DFT results

crystal	space group	system	functional	remark	result
CH3C(CH)O on Si-terminated CoSi2(111)	-	-	optB88-vdW//rev-vdW-DF2	the same calculation in rev-vdW-DF2 missed its lab check	E_form (ref. CH4(g), H2O(g), H2(g)) 2.16 eV
interstitial molecular N2 in amorphous indium gallium oxide (In:Ga = 1:1)	-	averaged over sites bordering voids, Fermi level at the bottom of the conduction band, N2 gas as reference	HSE06	a learned potential made the glass; not checked against measurements; without dispersion	formation energy of the defect in the 0 charge state 1.50 eV
nitrogen vacancy near the Si3N4/Si(001) interface	-	a-Si3N4, 2.3 Å from interface 2, 3-Si-bonded site, E_F at Si VBM, chemical potential from the N2 molecule	r2SCAN	one site in one model; includes a wider rearrangement of the stack; not checked against measurements	formation energy, charge state +1 3.11 eV
amorphous InGaZnO4 with one O atom replaced by N	-	at an O site originally bonded to In at 2.06 Å, Zn at 2.16 Å, In at 2.21 Å, In at 2.24 Å, Fermi level at the conduction band minimum, against ½N2 and ½O2	HSE06	a learned potential made the glass; not checked against measurements, and a related check on crystals missed; one site in one model; includes a lasting rearrangement of the glass	formation energy of the defect in the -1 charge state 3.74 eV
interstitial O2 molecule in a-InGaZnO of composition In:Ga:Zn = 5:1:3	-	averaged over sites bordering voids, Fermi level at the bottom of the conduction band, O2 gas as reference	HSE06 (relaxed in HSE06)	a learned potential made the glass; not checked against measurements, and a related check on crystals missed; without dispersion	formation energy of the defect in the 0 charge state 1.11 eV; formation energy of the defect in the -1 charge state 0.57 eV; formation energy of the defect in the -2 charge state 0.49 eV
Mo((CH3)3CN)(N(CH3)2)2 adsorbed on Si-terminated Mo3Si(110)	-	-	optB88-vdW//rev-vdW-DF2	the same calculation in rev-vdW-DF2 missed its lab check	E_f (vs. Mo(s), CH4(g), NH3(g), H2(g)) 4.52 eV
NH2NH(ads) on F-precovered Mo(110) with an F areal density of 7.1 × 10^14 cm⁻²	-	slab cell with a surface area of 1.12 nm²	rev-vdW-DF2	this method missed its lab check on clean surfaces; the layer rearranges into a higher form than its reference, and a lower one may exist	E_f (vs. NH3(g), H2(g)) -0.12 eV; ΔΔE_ads vs. clean surface (positive = weaker binding) 0.26 eV
F on O's site in amorphous In-Ga oxide (In:Ga = 3:1)	-	at an O site originally bonded to Ga at 1.93 Å, In at 2.14 Å, In at 2.16 Å, In at 2.27 Å, Fermi level at the conduction band minimum, against ½F2 and ½O2	HSE06 (relaxed in HSE06)	a learned potential made the glass; not checked against measurements; one site in one model	formation energy of the defect in the +1 charge state -0.79 eV
an interstitial N2 molecule in amorphous In-Zn oxide (In:Zn = 1:5)	-	at a site beside a void where it rests at charge 0 as an N2 molecule, with N bonded to no metal, and N bonded to In at 2.57 Å, Fermi level at the conduction band minimum, against N2 gas	HSE06	a learned potential made the glass; not checked against measurements; without dispersion; one site in one model	formation energy of the defect in the 0 charge state 1.36 eV
CH3CHC adsorbed on the Ru (10-15) facet	-	-	r2SCAN+rVV10//rev-vdW-DF2	the same calculation in rev-vdW-DF2 missed its lab check	E_f (vs. CH4(g), H2(g)) 1.77 eV
P* on Si-terminated TaSi2(10-12) (* = surface-bound atom)	-	-	rev-vdW-DF2	this method missed its lab check	E_f (vs. PH3(g), H2(g)) -1.41 eV
adsorbed Hf(HI)(NH) on Hf/N-terminated HfN(100)	-	-	optB88-vdW//rev-vdW-DF2	the same calculation in rev-vdW-DF2 missed its lab check; the program warned about an electronic state; some starts fell apart, so it may be short-lived	E_f (vs. Hf(s), HI(g), NH3(g), H2(g)) -1.28 eV
oxygen interstitial (O_i) in a-In-Ga-Zn-O with In:Ga:Zn = 2:1:2	-	at a site where it rests at charge 0 as a peroxide ion, with O bonded to Ga at 1.98 Å, In at 2.24 Å, and O bonded to Zn at 1.95 Å, Zn at 1.99 Å, Fermi level at the conduction band minimum, against ½O2	HSE06	a learned potential made the glass; not checked against measurements, and a related check on crystals missed; one site in one model	formation energy of the defect in the 0 charge state 0.84 eV; formation energy of the defect in the -2 charge state -0.84 eV
interstitial molecular O2 in amorphous indium zinc oxide (In:Zn = 1:2)	-	at a site beside a void where it rests at charge 0 as a triplet O2 molecule, with O bonded to In at 2.52 Å, In at 2.55 Å, and O bonded to Zn at 2.49 Å, Fermi level at the conduction band minimum, against O2 gas	DD-PBE0	a learned potential made the glass; not checked against measurements, and a related check on crystals missed; without dispersion; one site in one model; includes a lasting rearrangement of the glass	formation energy of the defect in the -2 charge state -0.33 eV
chlorine interstitial (Cl_i) in a-In-Ga-Zn-O with In:Ga:Zn = 3:1:1	-	averaged over sites, Fermi level at E_C, chemical potential from ½Cl2	HSE06 (relaxed in HSE06)	a learned potential made the glass; not checked against measurements	formation energy of the defect in the -1 charge state -0.48 eV
interstitial O in amorphous Ga2O3	-	at a site where it rests at charge 0 as a peroxide ion, with O bonded to Ga at 1.89 Å, Ga at 2.02 Å, and O bonded to Ga at 1.88 Å, Ga at 2.05 Å, Fermi level at the conduction band minimum, against ½O2	r2SCAN	a learned potential made the glass; not checked against measurements, and a related check on crystals missed; a single hole may be bound too weakly; one site in one model	formation energy of the defect in the -1 charge state 0.24 eV
Ni(CH3CH(CH3)NC(CH2)NCH(CH3)CH3) adsorbed on Si-terminated NiSi2(111)	-	-	optB88-vdW//rev-vdW-DF2	the same calculation in rev-vdW-DF2 missed its lab check	E_f (vs. Ni(s), CH4(g), NH3(g), H2(g)) 5.49 eV
PF2 adsorbate on the silicon-terminated (112) face of tetragonal-phase MoSi2	-	-	r2SCAN+rVV10//rev-vdW-DF2	the same calculation in rev-vdW-DF2 missed its lab check	E_form (ref. HF(g), PH3(g), H2(g)) -1.29 eV
an O vacancy near the interface of amorphous ZrO2 on amorphous SiO2	-	2.7 Å into the amorphous ZrO2 from interface 1, at a site bonded to 3 Zr, Fermi level at the VBM of amorphous ZrO2, against O2 molecules	HSE06	one site in one model; includes a wider rearrangement of the stack; not converged with the cell's size; a lower structure may be missing; not checked against measurements	formation energy, charge state +2 -3.53 eV
N on O's site in amorphous In-Ga-Zn oxide (In:Ga:Zn = 2:3:1)	-	at an O site originally bonded to Ga at 1.98 Å, In at 2.14 Å, In at 2.20 Å, In at 2.28 Å, Fermi level at the conduction band minimum, against ½N2 and ½O2	DD-PBE0	a learned potential made the glass; not checked against measurements, and a related check on crystals missed; one site in one model	formation energy of the defect in the +1 charge state 5.69 eV; formation energy of the defect in the -1 charge state 3.18 eV
Al(Me-amd)(CH3) adsorbed on Rh(111)	-	Me-amd: N,N'-dimethylacetamidinate	RPBE//rev-vdW-DF2	the same calculation in rev-vdW-DF2 missed its lab check	E_f (vs. Al(s), CH4(g), NH3(g), H2(g)) 4.34 eV
TiSi2	Fddd	neutral Si vacancy, rich limits set by the pure elements or spontaneous vacancies, ignoring other compounds	PBEsol on r2SCAN geometries	not checked against measurements	formation energy under Ti-rich conditions 1.91 eV; formation energy under Si-rich conditions 2.91 eV
Al(CH3)2BrCl on Al-terminated Al3Ta(110)	-	-	rev-vdW-DF2	this method missed its lab check	E_f [Al(s)/HBr(g)/CH4(g)/HCl(g)/H2(g) references] -2.81 eV
Cl on O's site in amorphous In-Ga-Zn oxide (In:Ga:Zn = 2:2:1)	-	at an O site originally bonded to Zn at 1.91 Å, In at 2.14 Å, In at 2.18 Å, In at 2.25 Å, Fermi level at the conduction band minimum, against ½Cl2 and ½O2	HSE06	a learned potential made the glass; not checked against measurements; one site in one model	formation energy of the defect in the +1 charge state 2.06 eV; formation energy of the defect in the -1 charge state 3.55 eV